{"formula": "Ru(0001)-(2×2) with 0.25 ML of O in hcp sites", "case": "surface Ru atom (bonded to 9 Ru, and to N of the adsorbate; 1.2 Å below the adsorbate-free surface's top heavy atom) beside intact adsorbed MeNH2, adsorbed at a surface density of 0.99 × 10¹⁴ per cm²", "xc": "r2SCAN on r2SCAN+rVV10 geometries", "Bader effective charge of ruthenium in the ground state [e]": 0.14, "net Bader charge of the core-ionized ruthenium atom, core-hole charge included [e]": -0.16}